Calculated properties

Crystal & Space group & Case & Functional & Remark & Result \\
\hline
intermetallic NbRu$_3$Ni$_2$Al$_4$ & Amm2 & - & SevenNet-0 (machine-learned potential) & - & polycrystalline shear modulus in the Voigt-Reuss-Hill approximation 52.88 GPa; Young's modulus (Voigt–Reuss–Hill average) 145.7 GPa; Hill-averaged Poisson ratio 0.377; polycrystalline longitudinal sound velocity 5.943 km s⁻¹; transverse sound velocity v$_t$ of the polycrystalline aggregate 2.640 km s⁻¹; Debye temperature from elastic wave velocities 371.6 K \\
intermetallic Mg$_6$AuZn & C2/m & - & PBEsol & - & density of electronic states g(E) within roughly 0.4 eV on either side of the Fermi level 0.355 states/eV per atom \\
magnesium yttrium oxide (MgY$_2$O$_4$) & Imma & zirconium substituting for yttrium (Zr$_\text{Y}$) (6-fold site), 1/8 substitution & r2SCAN & doubtful & cell spin magnetic moment 0.000 Bohr magnetons; maximum local spin moment 0.000 Bohr magnetons \\
intermetallic La$_3$IrPt & C2/m & iron substituting for platinum (Fe$_\text{Pt}$), 1/6 substitution & SevenNet-0 (machine-learned potential) & - & substitution energy 3.32 eV \\
Nb$_4$SiBi$_2$ & I4/mcm & - & PBEsol & - & formation energy -0.31 eV atom⁻¹ \\
intermetallic CaMg$_2$La & Fm-3m & scandium substituting for calcium (Sc$_\text{Ca}$), 1/8 substitution & PBEsol & - & density of electronic states g(E) within roughly 0.4 eV on either side of the Fermi level 0.970 states/eV per atom \\
hafnium niobium carbide (HfNb$_5$C$_4$) & C2/m & (100) face, slab thickness = 19.9 Å & r2SCAN+SOC & - & surface energy σ 2.26 J/m^2 \\
intermetallic Ca$_3$Ir$_2$Zn$_3$(001) & Cmcm & slab thickness = 7.4 Å & r2SCAN+SOC & - & E$_{vac}$ − E$_F$ 3.90 eV \\
intermetallic SrRh$_2$Zn & - & (11-20) thin film, thickness: approx. 11 Å, indexing: ordered cell, substitution: Co for outermost Rh & HSE06 & - & magnetic moment per atom 0.40 μB/atom \\
GaAlSb2 & C222 & neutral Ga-on-Al antisite (site 1 of 2), 24-atom cell, from the pure elements & HSE06 & doubtful: it includes the strain energy of another functional's geometry & E$_{form}$ 0.07 eV \\
calcium hafnium oxide (Ca$_2$HfO$_4$) & Pbam & (100) face, slab thickness = 8.5 Å & r2SCAN+SOC & - & electron affinity (EA) 3.13 eV \\
A15 Nb$_3$Si & Pm-3n & nickel substituting for niobium (Ni$_\text{Nb}$), 1/24 substitution & PBEsol & - & substitution energy -0.07 eV \\
Rb2GeF6 & P63mc & Ba substituting for Rb (site 1 of 2), 1 in 8 & r2SCAN+D3(BJ) & - & cell spin magnetic moment 1 Bohr magnetons; maximum local spin moment 0.273 Bohr magnetons \\
intermetallic Ti$_2$TaW$_2$Mo$_4$(100) & C2/m & slab thickness = 19.1 Å & r2SCAN & - & E$_{vac}$ − E$_F$ 4.20 eV \\
intermetallic Mg$_3$ZrIr$_4$ & Im-3m & neutral iridium on the zirconium site (Ir$_\text{Zr}$), 32-atom supercell & rSCAN & - & density of electronic states g(E) within roughly 0.4 eV on either side of the Fermi level 0.429 states/eV per atom \\
intermetallic PtAuGa$_2$ & P-3m1 & silicon substituting for gallium (Si$_\text{Ga}$), Si doping level: 16.7% & MS-PBEl & - & density of electronic states g(E) within roughly 0.4 eV on either side of the Fermi level 0.393 states/eV per atom \\